Simulation summary

Bis(acetylacetonato)dicarbonylruthenium adsorbed on dimerized Si(100)-(2×1) surface saturated with one H atom per dimer atom (2.36 nm² supercell) was studied in r2SCAN+rVV10, where its nearest-neighbor distance from the molecule's O to surface Si equals 3.22 Å.